First-principles data

r2SCAN+rVV10 predicts that Cs3InSb2 (Ibam, orthorhombic) has an energy above hull of 0.0 meV/atom, a cohesive energy of 2.37 eV/atom, a density of 4.56 g/cm³ and a formation energy with spin-orbit coupling of -0.613 eV/atom.